Computed values

near-interfacial Si_i defect in a SiO$_{2}$/Si$_{3}$N$_{4}$ stack, 2.3 Å into the amorphous Si3N4 from interface 1, bonded to 2 N at charge +2, bonded to 1 N + 3 Si at charge -2 by TASK (remark: one site in one model; includes a wider rearrangement of the stack; the same calculation in HSE06 missed its lab check) => Fermi level above the amorphous Si$_{3}$N$_{4}$ VBM at which charge states 0 and -1 have equal formation energy 2.34 eV